r2SCAN+U run on triclinic BaNiB₂O₅ (P1) finished: pressure coefficient of the band gap dE_g/dP = 16.2 meV/GPa, computed band gap volume deformation potential = -0.82 eV, computed logarithmic volume derivative of the minimum direct bandgap = -0.78 eV, logarithmic volume derivative of the magnetic moment = 0.05, bulk modulus B = 50.6 GPa
r2SCAN run on tetragonal Na₄OI₂ (I4/mmm) finished: pressure coefficient of the band gap dE_g/dP = 145 meV/GPa, computed band gap volume deformation potential = -3.39 eV, computed logarithmic volume derivative of the minimum direct bandgap = -3.39 eV, bulk modulus B = 23.5 GPa [expt.: bulk modulus = 52 GPa (tetragonal)]
r2SCAN+rVV10 run on PtGe2Te2Se2 (C2/m) finished: pressure coefficient of the band gap dE_g/dP = -61.3 meV/GPa, computed band gap volume deformation potential = 1.64 eV, computed logarithmic volume derivative of the minimum direct bandgap = 2.91 eV, bulk modulus B = 26.8 GPa
r2SCAN+rVV10 run on monoclinic C₂H₄K₂N₂O₅ (P2₁/c) finished: pressure coefficient of the band gap dE_g/dP = -26.5 meV/GPa, computed band gap volume deformation potential = 0.64 eV, computed logarithmic volume derivative of the minimum direct bandgap = 0.61 eV, bulk modulus B = 24.1 GPa